{"compound": "ceria (CeO2)", "system": "F interstitial (F_i)", "method": "DD-RSH-CAM", "remark": "the guest may have taken a host atom's site", "distance between F and its nearest neighbor Ce in the +3 charge state [Å]": 2.43, "distance between F and its nearest neighbor Ce in the +1 charge state [Å]": 2.32}